Computed values

DFT (PBEsol) gives the (1 0 0) surface of ordered Ge0.5Si0.5O2 (P-421m, no. 113) (6.5 Å thick film) an electron affinity χ of 5.61 eV.

rVV10 gives a two-dimensional structure of Sn3S4Se2 (C2/m, no. 12) (1 monolayer) an electron affinity χ of 5.33 eV.

HSE06@PBE gives the (11-20) surface of Cd2SSe (R3m) (6.3 Å film) an electron affinity χ of 3.87 eV.

r2SCAN meta-GGA predicts that the (0 0 1) surface of HfO2 (Pbca, no. 61) (15.1 Å thick film) has an electron affinity χ of 3.68 eV. Experimentally, HfO2 (phase not stated) has an electron affinity of 2.5 eV.

HSEsol gives the (1 1 0) surface of chalcopyrite CuGaS2 (7.5 Å thick film) an electron affinity χ of 3.58 eV.

DFT (PBE) predicts that a two-dimensional structure of InS (P63/mmc, no. 194) (2-layer slab) has an electron affinity χ of 4.42 eV.

DFT (PBEsol) gives the (1 1 0) surface of Rb2NiF6 (Fm-3m, no. 225) (8.9 Å thick film) an electron affinity χ of 6.33 eV.

DFT (PBE) gives the (100) surface of alpha-PbO2-type GeO2 (Pbcn) (8.7 Å film) an electron affinity χ of 6.58 eV.

WC gives a sheet of Si3H (with Br for the outermost H) an electron affinity χ of 4.52 eV.

DFT (PBEsol) predicts that the (110) surface of AlInGaPSb2 (C2221) (17.2 Å film) has an electron affinity χ of 3.73 eV.

PBE0@PBE predicts that the (110) surface of chalcopyrite ZnGeP2 (I-42d) (7.7 Å film) has an electron affinity χ of 4.13 eV. Measurements on ZnGeP2 (I-42d) find an electron affinity of 3.58 eV.

HSE06@PBE predicts that the (11-20) surface of ferroelectric LiNbO3 (5.2 Å thick film) has an electron affinity χ of 2.71 eV. As measured, LiNbO3 (R3c) has an electron affinity of 1.5 eV.

HSE06@PBE predicts that a slab model of the (001) surface of MgS (~10 Å thick, outermost Mg replaced by Zn) has an electron affinity χ of 5.11 eV.

HSE06@PBE gives the (1 1 0) surface of AgPS3 (C2/m, no. 12) (5.7 Å thick film) an electron affinity χ of 3.75 eV.

DFT (PBEsol) predicts that the (1 0 0) surface of Zn3SSe2 (Cmc21, no. 36) (11.7 Å thick film) has an electron affinity χ of 3.78 eV.

DFT-LDA gives a two-dimensional structure of Sb2Te3 (Pnma, no. 62) (2-layer slab) an electron affinity χ of 4.35 eV.

HSE06@PBE predicts that a two-dimensional structure of ordered Cd0.5Zn0.5Cl2 (C2/m, no. 12) (2-layer slab) has an electron affinity χ of 3.57 eV.

DFT-LDA gives a two-dimensional structure of MgBrI (P3m1, no. 156) (2-layer slab) an electron affinity χ of 3.03 eV.

DFT (PBE) gives the (1 0 0) surface of polar orthorhombic ZrO2 (7.9 Å thick film) an electron affinity χ of 3.56 eV. As measured, ZrO2 (phase not stated) has an electron affinity of 2.07 eV.

DFT (PBEsol) predicts that the (1 1 0) surface of KF (Fm-3m, no. 225) (3.8 Å thick film) has an electron affinity χ of 0.91 eV.

PBE0+D3(BJ) gives the (0 1 0) surface of Na3Ag2Cl5 (Immm, no. 71) (5.5 Å thick film) an electron affinity χ of 2.08 eV.

DFT-LDA gives a slab model of the (001) surface of CaCl2 (~10 Å thick, outermost Ca replaced by Ba) an electron affinity χ of 1.48 eV.

MS2 gives the (1 1 0) surface of fluorite SrF2 (Fm-3m, no. 225) (12.0 Å thick film) an electron affinity χ of 0.65 eV.

r2SCAN+rVV10 predicts that the (1 1 0) surface of cubic AlN (F-43m, no. 216) (9.3 Å thick film) has an electron affinity χ of 2.76 eV. Experiment gives AlN (phase not stated) an electron affinity of 1.9 eV (clean surface, approximate).